KGdP2O7 in C2 was studied in r²SCAN, where its T$_{CW}$ equals -0.15 K.
Within r²SCAN, CaMnIrP$_{2}$ in I$\bar{4}$m2 is found to have a T$_{CW}$ of -396 K.
AgMo(SO$_{4}$)$_{2}$ in C2/m was studied in r2SCAN+U, where its T$_{CW}$ equals -16 K.
CsCrAs$_{2}$O$_{7}$ in P2$_{1}$/c was studied in r2SCAN+U, where its T$_{CW}$ equals 1.2 K.